DFT results

At the r²SCAN level, Sc3Ge2N3O4 [I-4m2] shows a mean electron mass of 0.95 electron masses.

At the PBE+D3(BJ) level, Zn₃Sn₂CdO₆ [No. 25] shows a mean electron mass of 1.58 electron masses.

At the LDA level, tetragonal bismuth(III) oxybromide [No. 129] (+0.75% strain applied along the [100] axis) shows a mean electron mass of 0.38 electron masses.

At the GGA-PBE level, Na₂H₂SbI [No. 6] shows a mean electron mass of 0.12 electron masses.

According to LAK, a two-dimensional structure of germanium disulphide (GeS₂) has a mean electron mass of 0.31 electron masses.

According to GGA-PBEsol, MgLa2ZrO6 [P21/c] (+1.5% uniaxial strain along [100]) (remark: doubtful) has a mean electron mass of 1.47 electron masses.

At the vdW-DF-cx level, Sn₅O₆ [No. 14] (+1.2% strain applied along the [001] axis) shows a mean electron mass of 0.66 electron masses.

According to GGA-PBEsol, LaBiAl2O6 [P42/mcm] (-1% biaxial strain in the (001) plane) has a mean electron mass of 0.43 electron masses.

At the GFN1-xTB (tight binding) level, W₄S₃Se₅ [No. 156] ((0001) in-plane biaxial strain of -1%) (remark: doubtful: it relaxed to a cell whose proportions differ from the given one's by over 8%) shows a mean electron mass of 0.67 electron masses.

According to GGA-PBE, SnSiSe₄ [No. 5] (-4.5% (010) biaxial strain, out-of-plane dimension fixed) has a mean electron mass of 0.40 electron masses.

At the GGA-PBEsol level, Mg₃Cd₃S₅Se [No. 8] shows a mean electron mass of 0.18 electron masses.

At the LAK level, SnSi4C5 [R3m] (-1.5% biaxial strain in the (0001) plane) shows a mean electron mass of 0.39 electron masses.

According to r²SCAN, K₂BiAsSnS₆ [No. 143] has a mean electron mass of 0.61 electron masses.

At the r²SCAN level, GaScCu₂O₄ [No. 164] shows a mean electron mass of 0.49 electron masses.

At the mBJ level, magnesium selenate (MgSeO₄) [No. 63] (fixed MgSO₄ cell) shows a mean electron mass of 0.75 electron masses.

According to GGA-PBE, wurtzite MgTe [P63mc] (-1% biaxial strain in the (0001) plane) has a mean electron mass of 0.17 electron masses.

According to GFN1-xTB (tight binding), SnSi5C6 [P3m1] has a mean electron mass of 0.74 electron masses.

At the r²SCAN level, Al₃InN₄ [No. 8] (-3% strain applied along the [010] axis) shows a mean electron mass of 0.26 electron masses.

At the GGA-PBE level, CdZnSSe [P3m1] shows a mean electron mass of 0.10 electron masses.

At the LDA level, ZnCd₂F₆ [No. 71] (under 3 GPa) shows a mean electron mass of 0.37 electron masses.

According to GGA-PBEsol, Al₂Y₃InN₆ [No. 156] has a mean electron mass of 0.22 electron masses.

According to GGA-PBEsol, Ba₃O₂Se [No. 139] has a mean electron mass of 0.38 electron masses.

At the optB88-vdW level, LaOH [No. 70] (under 9 GPa) shows a mean electron mass of 0.52 electron masses.

According to LDA, W₂Se₃Te [No. 187] (P3m1 chemical order, 15% hetero-pairs) has a mean electron mass of 0.54 electron masses.